1. Al₃N₈P₃ (space group #212): DFT-HSE06 E (HSE06) 525 GPa, shear modulus 218.4 GPa, modulus of volume elasticity 294 GPa